Relaxed structures from a DFT study of these cases:
- (cyclopentadienyl)tris(dimethylamido)hafnium adsorbed on a full inhibitor layer of butyltrihydroxysilane (bound by Si(nBu)(OH)3 → SiC4H11O3* + ½ H2; 5.1 per nm²) on bare Ru(0001)
- the reaction [C4H11O3Si]H* + HfCp(NMe2)3 → [C4H11O3Si]Hf(C5H5)(NMe2)2* + HNMe2 (HfCp(NMe2)3 = (cyclopentadienyl)tris(dimethylamido)hafnium) at a full inhibitor layer of butyltrihydroxysilane (bound by Si(nBu)(OH)3 → SiC4H11O3* + ½ H2; 5.1 per nm²) on bare Ru(0001)
- the reaction HfCp(NMe2)3 → Hf(C5H5)(NMe2)2* + NMe2* (HfCp(NMe2)3 = (cyclopentadienyl)tris(dimethylamido)hafnium) at a full inhibitor layer of butyltrihydroxysilane (bound by Si(nBu)(OH)3 → SiC4H11O3* + ½ H2; 5.1 per nm²) on bare Ru(0001)
- the reaction HfCp(NMe2)3 → C11H22HfN3* + H* (by C-H scission; HfCp(NMe2)3 = (cyclopentadienyl)tris(dimethylamido)hafnium) at a full inhibitor layer of butyltrihydroxysilane (bound by Si(nBu)(OH)3 → SiC4H11O3* + ½ H2; 5.1 per nm²) on bare Ru(0001)
- (cyclopentadienyl)tris(dimethylamido)hafnium adsorbed on a full inhibitor layer of butyltrihydroxysilane (bound by Si(nBu)(OH)3 → SiC4H11O3* + ½ H2; 5.1 per nm²), less one molecule per cell, on bare Ru(0001)
- the reaction [C4H10O3Si]H* + HfCp(NMe2)3 → [C4H10O3Si]Hf(C5H5)(NMe2)2* + HNMe2 (HfCp(NMe2)3 = (cyclopentadienyl)tris(dimethylamido)hafnium) at a full inhibitor layer of butyltrihydroxysilane (bound by Si(nBu)(OH)3 → SiC4H11O3* + ½ H2; 5.1 per nm²), less one molecule per cell, on bare Ru(0001)
- the reaction HfCp(NMe2)3 → C11H22HfN3* + H* (by C-H scission; HfCp(NMe2)3 = (cyclopentadienyl)tris(dimethylamido)hafnium) at a full inhibitor layer of butyltrihydroxysilane (bound by Si(nBu)(OH)3 → SiC4H11O3* + ½ H2; 5.1 per nm²), less one molecule per cell, on bare Ru(0001)
- the reaction HfCp(NMe2)3 → Hf(C5H5)(NMe2)2* + NMe2* (HfCp(NMe2)3 = (cyclopentadienyl)tris(dimethylamido)hafnium) at a full inhibitor layer of butyltrihydroxysilane (bound by Si(nBu)(OH)3 → SiC4H11O3* + ½ H2; 5.1 per nm²), less one molecule per cell, on bare Ru(0001)

They can include metastable forms and reference structures, such as a clean host or a free molecule. Learned potentials proposed many of the starting structures, and made any amorphous part.

A slab (C39H100HfN3O21Ru100Si7), relaxed in r2SCAN+rVV10 with the first 50 atoms held:
271
Lattice="13.485 0 0 -6.7425 11.6784 0 0 0 35" pbc="T T F"
Ru 0 1.557 6
Ru 2.697 1.557 6
Ru 5.394 1.557 6
Ru 8.091 1.557 6
Ru 10.788 1.557 6
Ru -1.349 3.893 6
Ru 1.348 3.893 6
Ru 4.045 3.893 6
Ru 6.742 3.893 6
Ru 9.439 3.893 6
Ru -2.697 6.229 6
Ru 0 6.229 6
Ru 2.697 6.229 6
Ru 5.394 6.229 6
Ru 8.091 6.229 6
Ru -4.046 8.564 6
Ru -1.349 8.564 6
Ru 1.348 8.564 6
Ru 4.045 8.564 6
Ru 6.742 8.564 6
Ru -5.394 10.9 6
Ru -2.697 10.9 6
Ru 0 10.9 6
Ru 2.697 10.9 6
Ru 5.394 10.9 6
Ru 1.348 0.779 8.126
Ru 4.045 0.779 8.126
Ru 6.742 0.779 8.126
Ru 9.439 0.779 8.126
Ru 12.136 0.779 8.126
Ru 0 3.114 8.126
Ru 2.697 3.114 8.126
Ru 5.394 3.114 8.126
Ru 8.091 3.114 8.126
Ru 10.788 3.114 8.126
Ru -1.349 5.45 8.126
Ru 1.348 5.45 8.126
Ru 4.045 5.45 8.126
Ru 6.742 5.45 8.126
Ru 9.439 5.45 8.126
Ru -2.697 7.786 8.126
Ru 0 7.786 8.126
Ru 2.697 7.786 8.126
Ru 5.394 7.786 8.126
Ru 8.091 7.786 8.126
Ru -4.046 10.121 8.126
Ru -1.349 10.121 8.126
Ru 1.348 10.121 8.126
Ru 4.045 10.121 8.126
Ru 6.742 10.121 8.126
Ru 2.686 1.554 10.229
Ru 10.789 1.562 10.248
Ru 4.045 3.892 10.24
Ru -0.009 6.225 10.249
Ru 5.395 6.23 10.229
Ru 0.005 1.556 10.257
Ru 5.392 1.56 10.255
Ru 8.086 1.563 10.263
Ru -1.342 3.889 10.266
Ru 1.349 3.881 10.26
Ru 6.741 3.89 10.263
Ru 9.442 3.898 10.271
Ru -2.696 6.22 10.261
Ru 2.696 6.232 10.25
Ru 8.089 6.239 10.268
Ru -4.048 8.565 10.27
Ru -1.337 8.566 10.268
Ru 1.354 8.559 10.267
Ru 4.047 8.568 10.259
Ru 6.752 8.57 10.259
Ru -5.383 10.902 10.261
Ru -2.689 10.892 10.266
Ru 0.003 10.902 10.263
Ru 2.702 10.898 10.257
Ru 5.398 10.901 10.256
Ru 1.336 0.801 12.276
Ru 4.007 0.791 12.28
Ru 6.731 0.787 12.297
Ru 9.437 0.785 12.285
Ru 12.164 0.785 12.26
Ru 2.682 3.126 12.269
Ru 5.346 3.121 12.297
Ru 8.098 3.124 12.303
Ru 10.8 3.094 12.303
Ru -1.35 5.438 12.307
Ru 1.377 5.409 12.26
Ru 4.006 5.424 12.25
Ru 6.701 5.439 12.285
Ru 9.417 5.473 12.311
Ru 0.038 7.745 12.312
Ru -2.679 7.774 12.279
Ru 2.721 7.761 12.309
Ru 5.395 7.763 12.276
Ru 8.078 7.815 12.324
Ru -4.021 10.133 12.32
Ru -1.311 10.117 12.312
Ru 1.364 10.114 12.288
Ru 4.055 10.14 12.297
Ru 6.752 10.168 12.311
Ru 0.03 3.086 12.351
O 10.777 3.018 14.447
O 6.521 5.206 14.442
O -2.588 7.697 14.428
O 2.913 7.656 14.416
O 5.367 7.728 14.426
O -1.136 10.055 14.424
O 4.077 10.277 14.402
O 9.389 0.792 14.525
O 3.979 0.856 14.457
O 6.658 0.953 14.543
O 5.159 3.173 14.451
H 5.839 4.416 14.541
H 2.449 4.933 14.485
O -1.451 5.471 14.463
O 8.026 8.005 14.524
O 6.547 10.144 14.519
O 1.401 10.158 14.459
H 9.347 3.149 14.618
O 8.307 3.247 14.601
O 9.135 5.703 14.597
H -0.352 6.544 14.617
H -2.201 6.784 14.645
O 0.277 7.332 14.56
H 4.348 7.782 14.615
H 5.567 10.415 14.582
H 10.117 1.433 14.716
H 7.474 1.465 14.71
O -0.098 3.209 14.653
H 8.863 6.676 14.666
H -4.498 9.288 14.709
O -3.744 9.959 14.651
H 0.409 10.217 14.673
H -3.096 11.676 14.776
H 0.669 3.766 14.891
Si 5.262 1.703 15.075
Si -1.542 3.964 15.069
Si 6.615 8.574 15.072
Si -2.305 9.186 15.072
Si 2.755 10.884 15.058
Si 7.92 4.751 15.152
O 1.859 5.269 15.202
Si 1.751 6.936 15.243
H 2.494 0.889 16.513
H 5.861 6.036 16.846
C 5.174 1.66 16.926
H 3.562 3.128 16.871
C -1.722 4.01 16.917
H 5.548 4.336 16.92
C 6.501 8.615 16.934
C -2.136 9.037 16.913
C 2.779 10.83 16.912
C 7.661 4.843 16.993
C 1.722 7.407 17.039
H 12.096 1.88 17.133
H -2.843 7.009 17.145
H 1.328 8.426 17.115
H -1.085 8.794 17.124
H -5.581 10.262 17.133
H 0.629 10.566 17.077
H -2.492 4.744 17.188
H 5.465 8.396 17.223
H 3.138 9.832 17.19
H 5.296 0.628 17.28
H 6.044 2.204 17.316
H 10.42 2.359 17.322
H -0.787 4.396 17.338
C 6.187 5.117 17.341
H 7.1 7.792 17.344
H 6.229 10.723 17.3
H 3.542 11.527 17.279
H 8.293 5.643 17.4
H 2.76 7.455 17.393
H -4.093 8.216 17.357
H -2.309 10.025 17.359
H 7.922 0.488 17.503
C 2.707 1.271 17.517
C 3.865 2.26 17.472
H 1.134 2.755 17.469
H 8.008 3.92 17.477
C 11.449 2.658 17.563
H -0.128 6.444 17.605
C -3.04 7.998 17.579
C 6.95 9.94 17.567
C 1.434 11.103 17.597
H 1.295 5.444 17.826
C 0.918 6.468 17.939
H 2.997 0.405 18.128
H 0.621 1.198 18.117
C 1.449 1.907 18.085
H 4.029 2.639 18.485
H 3.777 4.942 18.693
C 5.928 5.224 18.835
H 4.283 6.626 18.782
H 1.618 2.275 19.102
C 11.638 2.681 19.076
C -2.842 7.931 19.089
H 1.794 9.669 19.148
C 7.089 9.868 19.088
C 1.424 10.697 19.068
C 4.496 5.622 19.158
H -0.665 10.133 19.204
H 12.191 0.603 19.296
H -0.848 3.071 19.294
H 6.169 4.267 19.311
H 10.097 5.849 19.34
H 6.617 5.958 19.272
H -1.777 7.774 19.297
H 7.911 9.186 19.338
C 0.95 6.848 19.416
H 10.472 0.919 19.532
H 10.928 3.388 19.521
H 0.478 7.829 19.546
H -3.096 8.903 19.528
H 4.956 10.003 19.489
H -6.097 10.852 19.464
H 6.386 0.13 19.646
H 8.758 6.975 19.583
H 5.597 8.363 19.58
H 2.139 11.317 19.617
C 11.473 1.313 19.714
C -3.655 6.828 19.749
H 1.993 6.969 19.732
C 0.046 10.794 19.708
H 7.458 2.048 19.847
C 5.821 9.409 19.799
H -0.776 5.657 19.984
H 0.77 4.85 20.23
H 4.313 5.623 20.235
H 8.214 4.577 20.311
C 0.26 5.816 20.296
H 4.532 1.292 20.399
H 4.97 3.007 20.526
C 8.062 2.391 20.675
H 11.619 1.346 20.795
H -3.487 6.792 20.828
H 0.065 10.512 20.764
C 8.463 3.722 20.919
H 5.918 9.502 20.883
C 4.511 2.172 21.063
H 3.45 2.433 21.216
H 0.251 6.117 21.346
H 6.169 6.732 21.631
C 8.578 1.583 21.722
H 8.44 0.516 21.821
C 9.225 3.742 22.11
H 7.771 6.104 22.052
N 5.186 1.933 22.318
C 6.751 6.223 22.415
H 4.181 5.649 22.483
H -2.126 11.577 22.466
C 9.304 2.419 22.601
H 9.666 4.614 22.57
Hf 6.849 3.022 22.807
N 6.164 4.948 22.766
C 4.575 0.839 23.038
H 3.511 1.039 23.243
C 4.802 5.148 23.241
H 6.778 6.902 23.28
H 9.811 2.106 23.501
H 4.329 4.195 23.487
H 5.076 0.68 23.994
H 4.781 5.782 24.14
H 7.826 0.655 24.433
N 7.009 2.564 24.786
C 7.581 1.324 25.262
H 6.237 4.37 25.529
H 8.501 1.49 25.844
H 6.879 0.786 25.916
C 6.657 3.431 25.892
H 7.534 3.672 26.512
H 5.914 2.958 26.551

A slab (C28H77O21Ru100Si7), relaxed in r2SCAN+rVV10 with the first 50 atoms held:
233
Lattice="13.485 0 0 -6.7425 11.6784 0 0 0 30" pbc="T T F"
Ru 0 1.557 6
Ru 2.697 1.557 6
Ru 5.394 1.557 6
Ru 8.091 1.557 6
Ru 10.788 1.557 6
Ru -1.349 3.893 6
Ru 1.348 3.893 6
Ru 4.045 3.893 6
Ru 6.742 3.893 6
Ru 9.439 3.893 6
Ru -2.697 6.229 6
Ru 0 6.229 6
Ru 2.697 6.229 6
Ru 5.394 6.229 6
Ru 8.091 6.229 6
Ru -4.046 8.564 6
Ru -1.349 8.564 6
Ru 1.348 8.564 6
Ru 4.045 8.564 6
Ru 6.742 8.564 6
Ru -5.394 10.9 6
Ru -2.697 10.9 6
Ru 0 10.9 6
Ru 2.697 10.9 6
Ru 5.394 10.9 6
Ru 1.348 0.779 8.126
Ru 4.045 0.779 8.126
Ru 6.742 0.779 8.126
Ru 9.439 0.779 8.126
Ru 12.136 0.779 8.126
Ru 0 3.114 8.126
Ru 2.697 3.114 8.126
Ru 5.394 3.114 8.126
Ru 8.091 3.114 8.126
Ru 10.788 3.114 8.126
Ru -1.349 5.45 8.126
Ru 1.348 5.45 8.126
Ru 4.045 5.45 8.126
Ru 6.742 5.45 8.126
Ru 9.439 5.45 8.126
Ru -2.697 7.786 8.126
Ru 0 7.786 8.126
Ru 2.697 7.786 8.126
Ru 5.394 7.786 8.126
Ru 8.091 7.786 8.126
Ru -4.046 10.121 8.126
Ru -1.349 10.121 8.126
Ru 1.348 10.121 8.126
Ru 4.045 10.121 8.126
Ru 6.742 10.121 8.126
Ru 2.685 1.554 10.228
Ru 10.789 1.562 10.248
Ru 4.046 3.892 10.241
Ru -0.008 6.225 10.249
Ru 5.396 6.229 10.23
Ru 0.005 1.555 10.257
Ru 5.392 1.56 10.256
Ru 8.086 1.563 10.263
Ru -1.343 3.889 10.266
Ru 1.349 3.881 10.26
Ru 6.741 3.891 10.265
Ru 9.442 3.898 10.271
Ru -2.697 6.22 10.261
Ru 2.695 6.231 10.25
Ru 8.088 6.239 10.27
Ru -4.049 8.565 10.27
Ru -1.336 8.566 10.269
Ru 1.354 8.559 10.266
Ru 4.047 8.568 10.258
Ru 6.753 8.57 10.258
Ru -5.382 10.902 10.261
Ru -2.689 10.892 10.265
Ru 0.002 10.902 10.263
Ru 2.702 10.899 10.257
Ru 5.398 10.901 10.256
Ru 1.336 0.8 12.275
Ru 4.005 0.79 12.278
Ru 6.73 0.788 12.297
Ru 9.437 0.785 12.284
Ru 12.164 0.785 12.259
Ru 0.03 3.086 12.35
Ru 2.682 3.126 12.268
Ru 5.345 3.122 12.3
Ru 8.098 3.124 12.303
Ru 10.8 3.093 12.303
Ru -1.35 5.438 12.307
Ru 1.377 5.409 12.261
Ru 4.007 5.423 12.25
Ru 6.7 5.439 12.291
Ru 9.417 5.473 12.312
Ru 0.038 7.746 12.313
Ru -2.679 7.774 12.279
Ru 2.721 7.76 12.308
Ru 5.395 7.763 12.274
Ru 8.077 7.815 12.325
Ru -4.021 10.133 12.32
Ru -1.311 10.118 12.311
Ru 1.364 10.114 12.287
Ru 4.055 10.139 12.297
Ru 6.752 10.167 12.309
O 10.78 3.016 14.45
O -2.587 7.698 14.43
O 2.916 7.652 14.412
O 5.366 7.727 14.421
O -1.134 10.056 14.423
O 4.078 10.275 14.404
O 9.392 0.792 14.521
O 3.97 0.851 14.45
O 6.649 0.958 14.539
O 5.147 3.173 14.46
H 2.458 4.928 14.486
O 6.519 5.205 14.464
O -1.448 5.47 14.46
O 8.026 8.004 14.526
O 6.548 10.142 14.512
O 1.403 10.159 14.458
H 9.343 3.144 14.613
O 8.306 3.245 14.592
H 5.836 4.418 14.558
O 9.133 5.701 14.593
H -0.348 6.545 14.622
H -2.198 6.787 14.646
O 0.281 7.333 14.57
H 4.346 7.777 14.611
H 5.569 10.415 14.579
H 10.12 1.434 14.712
H 7.46 1.48 14.705
O -0.093 3.208 14.651
H 8.861 6.673 14.664
H -4.496 9.287 14.712
O -3.742 9.958 14.654
H 0.412 10.216 14.673
H -3.107 11.672 14.77
H 0.673 3.769 14.885
Si 5.248 1.7 15.077
Si -1.537 3.963 15.065
Si 6.613 8.572 15.069
Si -2.301 9.187 15.075
Si 2.757 10.885 15.058
Si 7.923 4.746 15.159
O 1.855 5.264 15.191
Si 1.757 6.932 15.243
H 2.485 1.001 16.46
C 5.179 1.613 16.927
C -1.71 4.025 16.912
C 6.484 8.627 16.93
C -2.131 9.041 16.917
C 2.767 10.848 16.911
H 5.611 4.277 17
C 7.717 4.81 17.007
H 5.902 5.984 16.984
C 1.754 7.399 17.041
H 0.607 10.664 17.047
H 3.647 3.155 17.055
H 1.374 8.424 17.123
H -1.082 8.799 17.134
H -5.612 10.289 17.107
H 5.292 0.566 17.233
H 12.098 1.9 17.186
H -2.471 4.772 17.174
H -2.851 7.019 17.152
H 5.447 8.406 17.212
H 3.086 9.843 17.212
H 6.071 2.12 17.315
H 10.421 2.386 17.333
H -0.77 4.408 17.325
H 6.194 10.738 17.263
H 3.549 11.524 17.278
H 7.952 0.577 17.431
C 6.257 5.049 17.427
H 8.349 5.616 17.403
H 2.797 7.431 17.385
H 7.085 7.813 17.355
H -4.094 8.233 17.353
H -2.305 10.032 17.357
C 2.698 1.284 17.496
H 1.179 2.823 17.523
H 8.101 3.886 17.459
C 6.92 9.965 17.544
C 3.907 2.211 17.551
C 11.447 2.69 17.583
H -0.101 6.447 17.612
C -3.044 8.01 17.582
C 1.423 11.188 17.565
H 1.319 5.445 17.844
C 0.945 6.471 17.947
H 2.932 0.356 18.034
H 0.609 1.252 18.088
C 1.461 1.934 18.096
H 4.1 2.461 18.601
H 3.896 4.839 18.909
C 6.057 5.099 18.936
H 4.423 6.519 18.933
C 1.365 10.835 19.047
H 1.637 2.244 19.131
C 11.61 2.757 19.098
C -2.856 7.945 19.093
C 7.055 9.921 19.066
H 1.616 9.774 19.162
H -0.781 10.546 19.184
H -0.868 3.126 19.32
C 4.644 5.521 19.321
H 10.013 5.883 19.348
H -1.797 7.766 19.309
H 7.883 9.252 19.331
H 12.101 0.675 19.417
H 6.293 4.12 19.369
H 6.778 5.802 19.369
C 0.976 6.865 19.42
H -6.142 10.915 19.425
H 10.918 3.506 19.499
H 0.515 7.853 19.538
H -3.089 8.927 19.525
H 4.919 10.041 19.453
H 6.492 0.5 19.594
H 10.387 1.042 19.591
H 8.715 7.053 19.583
H 5.577 8.411 19.581
H 2.144 11.383 19.585
H 2.019 6.975 19.74
C 0.008 11.119 19.678
C 11.392 1.421 19.786
C -3.705 6.871 19.756
C 5.789 9.463 19.78
H -0.77 5.705 19.985
H 0.763 4.877 20.249
C 0.266 5.85 20.305
H 4.512 5.551 20.404
H -0.004 10.855 20.737
H -3.545 6.833 20.835
H 11.518 1.492 20.868
H 5.879 9.581 20.862
H 0.253 6.16 21.351

A slab (C28H77O21Ru100Si7), relaxed in r2SCAN+rVV10 with the first 50 atoms held:
233
Lattice="13.485 0 0 -6.7425 11.6784 0 0 0 30" pbc="T T F"
Ru 0 1.557 6
Ru 2.697 1.557 6
Ru 5.394 1.557 6
Ru 8.091 1.557 6
Ru 10.788 1.557 6
Ru -1.349 3.893 6
Ru 1.348 3.893 6
Ru 4.045 3.893 6
Ru 6.742 3.893 6
Ru 9.439 3.893 6
Ru -2.697 6.229 6
Ru 0 6.229 6
Ru 2.697 6.229 6
Ru 5.394 6.229 6
Ru 8.091 6.229 6
Ru -4.046 8.564 6
Ru -1.349 8.564 6
Ru 1.348 8.564 6
Ru 4.045 8.564 6
Ru 6.742 8.564 6
Ru -5.394 10.9 6
Ru -2.697 10.9 6
Ru 0 10.9 6
Ru 2.697 10.9 6
Ru 5.394 10.9 6
Ru 1.348 0.779 8.126
Ru 4.045 0.779 8.126
Ru 6.742 0.779 8.126
Ru 9.439 0.779 8.126
Ru 12.136 0.779 8.126
Ru 0 3.114 8.126
Ru 2.697 3.114 8.126
Ru 5.394 3.114 8.126
Ru 8.091 3.114 8.126
Ru 10.788 3.114 8.126
Ru -1.349 5.45 8.126
Ru 1.348 5.45 8.126
Ru 4.045 5.45 8.126
Ru 6.742 5.45 8.126
Ru 9.439 5.45 8.126
Ru -2.697 7.786 8.126
Ru 0 7.786 8.126
Ru 2.697 7.786 8.126
Ru 5.394 7.786 8.126
Ru 8.091 7.786 8.126
Ru -4.046 10.121 8.126
Ru -1.349 10.121 8.126
Ru 1.348 10.121 8.126
Ru 4.045 10.121 8.126
Ru 6.742 10.121 8.126
Ru 2.696 1.55 10.249
Ru 10.793 1.56 10.248
Ru 1.348 3.883 10.239
Ru 4.045 3.893 10.227
Ru 2.692 6.236 10.245
Ru 5.395 6.231 10.241
Ru 0.003 1.55 10.252
Ru 5.39 1.554 10.259
Ru 8.087 1.563 10.26
Ru -1.346 3.896 10.251
Ru 6.744 3.891 10.256
Ru 9.445 3.897 10.266
Ru -2.692 6.217 10.26
Ru -0.002 6.222 10.274
Ru 8.091 6.236 10.264
Ru -4.048 8.568 10.268
Ru -1.334 8.565 10.269
Ru 1.351 8.562 10.268
Ru 4.046 8.574 10.26
Ru 6.747 8.569 10.258
Ru -5.382 10.896 10.265
Ru -2.695 10.893 10.276
Ru 0 10.903 10.266
Ru 2.702 10.897 10.261
Ru 5.393 10.899 10.26
Ru 4.026 5.438 12.238
Ru 1.324 0.808 12.285
Ru 4.023 0.786 12.303
Ru 6.741 0.798 12.302
Ru 9.446 0.791 12.273
Ru 12.178 0.8 12.266
Ru 0.03 3.061 12.27
Ru 2.673 3.092 12.258
Ru 5.346 3.127 12.277
Ru 8.102 3.128 12.295
Ru 10.824 3.097 12.313
Ru -1.343 5.424 12.322
Ru 1.372 5.392 12.28
Ru 6.709 5.44 12.282
Ru 9.424 5.471 12.306
Ru -2.679 7.771 12.266
Ru 0.031 7.762 12.323
Ru 2.716 7.768 12.297
Ru 5.388 7.769 12.279
Ru 8.071 7.81 12.308
Ru -4.031 10.124 12.339
Ru -1.325 10.115 12.314
Ru 1.353 10.119 12.29
Ru 4.043 10.14 12.325
Ru 6.741 10.164 12.317
O 9.437 0.828 14.449
O 5.098 3.243 14.399
O 2.898 7.581 14.39
O -2.586 7.671 14.384
O 5.337 7.709 14.446
O 4.185 0.721 14.497
O 10.776 3.046 14.479
H 5.814 4.45 14.539
O 1.679 5.203 14.452
O 6.515 5.229 14.462
O -1.429 5.468 14.488
O 7.983 7.944 14.469
O -1.266 10.124 14.476
O 6.508 10.114 14.52
O 1.366 10.198 14.45
O 4.014 10.248 14.495
O 6.718 1.064 14.585
H 9.37 3.171 14.606
O 8.316 3.262 14.581
O 9.136 5.704 14.577
H 8.839 6.674 14.626
H -2.205 6.755 14.616
H 4.318 7.755 14.625
H 5.529 10.381 14.603
H -2.149 11.481 14.565
H 10.158 1.473 14.663
H 7.519 1.614 14.71
H -0.395 6.65 14.71
O 0.265 7.407 14.697
H -4.545 9.159 14.683
O -3.83 9.867 14.672
H 0.406 10.279 14.707
H 0.001 2.5 14.76
H 1.077 4.509 14.814
Si 5.295 1.803 15.069
Si 7.92 4.76 15.143
Si 1.742 6.748 15.1
Si 6.602 8.542 15.063
Si -2.386 9.144 15.094
Si 2.703 10.949 15.071
Si -1.645 4.033 15.226
O -0.137 3.312 15.287
H 8.459 0.371 16.918
C 5.158 1.896 16.917
H 10.48 5.066 16.946
C 2.064 6.506 16.912
H -1.335 7.965 16.859
C 6.689 8.581 16.915
C -2.104 8.751 16.888
C 2.419 11.202 16.895
C -2.218 4.303 16.978
H 5.613 4.419 17.013
C 7.756 4.777 16.993
H 2.997 5.925 16.954
H -3.888 7.531 17.043
H 9.935 2.6 17.118
H 4.395 2.657 17.125
H 7.357 9.42 17.149
H 1.027 9.553 17.1
H 3.88 0.171 17.172
H 0.713 4.843 17.199
H 6.092 2.284 17.341
H 7.226 7.689 17.254
H 8.132 3.813 17.355
H 8.444 5.521 17.41
H 6.051 6.047 17.41
H 2.287 7.464 17.387
H 4.685 7.942 17.44
H -1.646 9.587 17.42
H 3.329 11.572 17.384
H 4.908 9.679 17.453
H -1.167 11.542 17.493
C 4.778 0.602 17.631
H -1.408 4.746 17.561
C 6.352 5.008 17.561
H 11.54 2.292 17.733
C 10.751 3.054 17.696
C 0.969 5.786 17.695
H 0.057 6.397 17.69
C -3.327 8.251 17.655
C 5.396 8.733 17.713
C 1.817 10.043 17.686
H -4.011 9.089 17.825
H 2.587 9.285 17.848
H -2.428 6.675 18.801
H 0.448 11.197 18.875
C 6.28 4.661 19.044
C -2.98 7.603 18.991
C 1.238 10.455 19.036
C 4.533 0.818 19.121
C 10.257 3.333 19.115
H 4.196 4.121 19.095
H 9.568 4.184 19.094
H 2.21 4.806 19.141
C 1.352 5.482 19.139
H 3.76 1.586 19.238
H 8.704 1.822 19.15
H 6.631 3.632 19.188
H -0.026 8.703 19.214
C 5.658 8.68 19.215
H 8.559 6.7 19.287
H 6.15 7.728 19.45
H -3.552 10.823 19.428
H -0.101 3.916 19.484
H 4.496 5.82 19.451
H -2.299 8.256 19.545
H 6.381 9.462 19.475
H 5.44 1.232 19.578
C 4.877 4.807 19.604
H 6.979 5.294 19.601
H 1.689 6.404 19.625
H 2.008 10.964 19.625
C 9.568 2.132 19.745
H 11.102 3.649 19.735
H 10.246 1.275 19.8
C -4.21 7.315 19.837
H 3.68 8.047 19.822
C 0.691 9.268 19.817
H -1.862 10.459 19.765
C 0.213 4.862 19.933
H 3.919 9.793 19.877
C -2.63 11.23 19.85
H -0.657 5.524 19.952
H -4.723 8.243 20.105
H 1.494 8.585 20.097
C 4.404 8.831 20.06
H 4.832 4.588 20.673
H 0.189 9.579 20.735
H 9.218 2.346 20.757
H 9.524 6.788 20.76
H -2.802 11.413 20.913
H 0.502 4.661 20.967
H 4.624 8.766 21.127
